Hf3ZrBN3 in Pm-3m, (100) surface, ending in Hf2BN over HfZrN2
functional: r²SCAN
E_vac − E_F: 3.54 eV

NbMo7(001) slab in P4/mmm, tetragonal, half a layer of NbMo termination above 2 Mo
functional: r²SCAN
E_vac − E_F: 3.48 eV

La2InBi5(221) slab in Cmmm, orthorhombic, LaBi termination above InBi3
functional: r²SCAN+rVV10
E_vac − E_F: 3.99 eV

Sc3IrGa5 in P-62m, (10-11) surface, ending in Sc over Ga
functional: r²SCAN
E_vac − E_F: 3.49 eV

Zr6Zn5Ga in Immm, (011) surface, ending in Zr over Zn, Zr, Zn, Zr, Zn, Zr and Ga
functional: r²SCAN
E_vac − E_F: 3.47 eV

ZrPtSn(100) slab in F-43m, cubic, ZrSn termination above Pt
functional: r²SCAN
E_vac − E_F: 3.64 eV

YAuAl(001) slab in Pnma, orthorhombic, Al termination above Au
functional: r²SCAN
E_vac − E_F: 4.28 eV

Y6Ir2O(001) slab in P2_1/c, monoclinic, 2 Y termination above YIr
functional: r²SCAN
E_vac − E_F: 2.86 eV